r2SCAN, from the optical spectrum gives Hf₂MgN₃ [C2/m] a plasma frequency of the conduction electrons of 5.23 eV. r2SCAN, from the optical spectrum predicts that La4Ti2W7O27 [Cmmm] (wavelength: 633, thickness: 10) has a plasma frequency of the conduction electrons of 3.39 eV. r2SCAN, from the optical spectrum gives HfN₃Y₂ [C2/m] a plasma frequency of the conduction electrons of 5.22 eV. r2SCAN, from the optical spectrum gives C₆F₅Sr₃ [P-6m2] a plasma frequency of the conduction electrons of 3.47 eV. r2SCAN+rVV10, from the optical spectrum gives AgTe₃ [Im-3m] (wavelength: 633, thickness: 10) a plasma frequency of the conduction electrons of 6.81 eV. r2SCAN, from the optical spectrum gives CaN₂Ta [R-3m] a plasma frequency of the conduction electrons of 5.35 eV. r2SCAN, from the optical spectrum gives CeN₂Ti [Pnma] (wavelength: 5000, thickness: 10) a plasma frequency of the conduction electrons of 2.07 eV. r2SCAN, from the optical spectrum predicts that KPbTl [P4/nmm] has a plasma frequency of the conduction electrons of 3.34 eV. r2SCAN, from the optical spectrum gives O₆Rb₁₂W [R-3] a plasma frequency of the conduction electrons of 1.97 eV. r2SCAN+rVV10, from the optical spectrum gives Ag₂Hg₂Nb₃O₁₀Sr₂ [Cmmm] a plasma frequency of the conduction electrons of 3.05 eV. r2SCAN+rVV10, from the optical spectrum gives BaBiF [P4/nmm] a plasma frequency of the conduction electrons of 5.74 eV. r2SCAN, from the optical spectrum predicts that ScTi13N16 [P4/mmm] has a plasma frequency of the conduction electrons of 5.17 eV. r2SCAN, from the optical spectrum predicts that Li3Ti4O8 [P-4m2] (wavelength: 555, thickness: 200) has a plasma frequency of the conduction electrons of 3.02 eV. r2SCAN, from the optical spectrum predicts that H₄Hg₂Sr₃ [I4/mmm] has a plasma frequency of the conduction electrons of 3.22 eV. r2SCAN+rVV10, from the optical spectrum gives BaSSn [P4/nmm] a plasma frequency of the conduction electrons of 4.34 eV. r2SCAN, from the optical spectrum gives F₂Mo₃O₇ [Amm2] (wavelength: 555, thickness: 200) a plasma frequency of the conduction electrons of 3.37 eV.